First-principles data

Compound, Symmetry, Case, Method, Remark, Result
"amorphous Si₃N₄ film surface with NH₂ and NH site densities of 4.3 and 4.3 nm⁻², respectively", -, "MoO2Cl2 adsorbed on a full inhibitor layer of pivalic acid (bound by tBuCOOH + NH2* → C5H9O2* + NH3; 3.4 per nm²), 1.16 nm² cell", optB88-vdW//r2SCAN+rVV10, not checked against measurements; one patch of a glass that a learned potential made; the slab has a lower form, molecular adsorption energy (negative if bound) -0.42 eV
gas-phase dissociation Cu(nacnac)(CO) → Cu(CO) + nacnac, -, "nacnac: N,N'-dimethyl-2,4-pentanediiminato", B2GP-PLYP-D3(BJ)//ωB97X-D3(BJ), not checked against measurements; spin-contaminated, bond dissociation energy at 0 K 4.95 eV
reaction MoO2(acac)2* + O* → MoO2(CH3C(O)CHC(CH2)O)(acac)* + OH* on Mo(111), -, acac: acetylacetonate, rev-vdW-DF2, this method puts whole depositions too far uphill, reaction energy (each species adsorbed separately) -0.64 eV
pseudomorphic Ir on Cu(100), -, 2 monolayers, r2SCAN+rVV10, -, work function 6.08 eV; shortest distance from the first layer to substrate Cu 2.67 Å; Bader charge per atom of the first layer -0.11 e; magnitude of the top layer's Hirshfeld spin moment per atom 0.00 μB; top layer's d-band centre relative to the Fermi level -2.51 eV
amorphous Ga-Zn oxide (Ga:Zn = 1:2), -, "Ga atom (with a share of the trapped electrons; neighbours O at 1.88, 1.89 and 1.90 Å; nearest metal Ga at 2.56 Å; 1.6 Å from the defect) at an O vacancy (charge 0; the missing O was bonded to 2 Ga and 1 Zn; nearest metals Ga at 1.6 Å, Ga at 1.6 Å, Zn at 2.9 Å, Zn at 3.4 Å and Zn at 3.4 Å)", r2SCAN ΔSCF, not checked against measurements; a learned potential made the glass; includes a lasting rearrangement of the glass, core-level Ga 2p binding-energy shift (relative to its element's mean in the defect-free film) -0.19 eV
O atom elimination from HfOI upon gas-phase electron capture to leave the HfI⁻ anion, -, -, PBE0-D3(BJ)//ωB97X-D3(BJ), not checked against measurements, thermochemical threshold energy at 0 K 6.75 eV
Co at the Σ5 (001) twist grain boundary in fcc Rh, -, "substituting for Rh, 2.77 solute atoms per nm²", GGA-PBEsol, -, magnetic moment of the Co solute 1.62 μB
amorphous Al₂O₃ film surface with an areal OH density of 7.2/nm², -, "reaction O-H* + AlMe3 → O-AlMe2* + CH4 (AlMe3 = trimethylaluminium) at a full inhibitor layer of aniline (bound by aniline + OH* → C6H6N* + H2O; 4.5 per nm²), less one molecule per cell,, 1.11 nm² cell, gas at 10 Pa", transition-state theory on optB88-vdW//r2SCAN+rVV10, not checked against measurements; one patch of a glass that a learned potential made; the slab has a lower form; with estimated vibrations, log10 of the rate constant of the reaction from the adsorbed state in s⁻¹ (250 °C) 0.3
wurtzite ZnO with Sc on 4.17% of the cation sites and compensating vacancies on 2.08% of the cation sites, -, "stress-free, one quasi-random Zn45Sc2O48 cell, lowest unconstrained path found for polarization reversal in 48 formula units", HSE06 on r2SCAN+rVV10 geometries, -, calculated band gap (at the transition state) 2.6 eV
HfO₄Zr, Pc, "substitutional Al impurity at the Zr site neighboring a substitutional C impurity at the O site (AlZr–CO), an ordered alloy, in its lowest form at each charge", HSE, the pair may not be bound; its two charges lie on unlike sites or axes; not checked against measurements, transition level above valence band (0/-3) 3.64 eV; pressure coefficient of the transition level's height above the valence band (0/-3) 7 meV/GPa; pressure coefficient of the transition level's depth below the conduction band (0/-3) 4 meV/GPa
wurtzite Al₀.₇₅Sc₀.₂₅N carrying Si on the cation sublattice at 4.17% site occupancy and C on the anion sublattice at 4.17% site occupancy, -, "stress-free, one quasi-random Al34Sc12Si2C2N46 cell", r²SCAN, the same calculation in r2SCAN+rVV10 missed its lab check, optical permittivity perpendicular to c 4.88; optical permittivity along c 5.13
"(Ca, Ta)-codoped w-GaN with Ca on 33.3% and Ta on 16.7% of cation sites", -, "stress-free, one quasi-random Ga24Ca16Ta8N48 cell", r2SCAN+rVV10, not checked against measurements, lattice constant a 3.464 Å; lattice constant c 5.309 Å